DFT results

| Formula | Symmetry | Case | Method | Remark | Result |
|---|---|---|---|---|---|
| La2Pd2GeAs | P-6m2 | - | HSE06 | - | density of electronic states g(E) within roughly 0.2 eV on either side of the Fermi level 0.436 states/eV per atom |
| TaNbSi2As2 | P4mm | - | r²SCAN+SOC | - | density of electronic states g(E) within roughly 0.2 eV on either side of the Fermi level 0.203 states/eV per atom |
| VNb | P4/nmm | - | revTPSS | - | density of electronic states g(E) within roughly 0.2 eV on either side of the Fermi level 1.512 states/eV per atom; ⟨v_F⟩ 3.920 10⁵ m/s |
| In3Al2N4As | R3m | - | WC | doubtful | density of electronic states g(E) within roughly 0.2 eV on either side of the Fermi level 0.052 states/eV per atom |
| LiAgCu | Imm2 | - | PBEsol | - | density of electronic states g(E) within roughly 0.2 eV on either side of the Fermi level 0.270 states/eV per atom; Hill shear modulus 28.62 GPa; Hill Young's modulus E_H 76.77 GPa; Drude plasma energy ħω_p averaged over directions 7.185 eV; directionally averaged resistivity–mean free path product 9.794 10⁻¹⁶ Ω m²; Hill-averaged Poisson ratio 0.341 |
| NiAl4 | R-3m | - | r2SCAN | - | density of electronic states g(E) within roughly 0.2 eV on either side of the Fermi level 0.389 states/eV per atom |
| B2 VRu | Pm-3m | biaxial ε_∥ = +3%, (110) plane | LDA | - | density of electronic states g(E) within roughly 0.2 eV on either side of the Fermi level 1.813 states/eV per atom; ⟨v_F⟩ 2.760 10⁵ m/s; energy difference ΔE with respect to the unstrained lattice 28.32 meV atom⁻¹; mean in-plane normal stress in the tension-positive convention 10.62 GPa |
| AuGaO2 | R-3m | external pressure of 15 GPa | PBEsol | - | density of electronic states g(E) within roughly 0.2 eV on either side of the Fermi level 0.040 states/eV per atom |
| HfNbPtS6 | P3m1 | - | OFR2 | - | density of electronic states g(E) within roughly 0.2 eV on either side of the Fermi level 0.280 states/eV per atom |
| La2Ni3Ge | P-6m2 | - | HISS | - | density of electronic states g(E) within roughly 0.2 eV on either side of the Fermi level 0.408 states/eV per atom |
| Ti6InSn | P-6m2 | - | HSE06 | - | density of electronic states g(E) within roughly 0.2 eV on either side of the Fermi level 0.521 states/eV per atom |
| Hf2ScN | P63/mmc | +1.2% uniaxial strain along [11-20] | r2SCAN | - | density of electronic states g(E) within roughly 0.2 eV on either side of the Fermi level 0.808 states/eV per atom; energy difference ΔE with respect to the unstrained lattice 1.751 meV atom⁻¹; σ_uniaxial (tensile > 0) 2.660 GPa |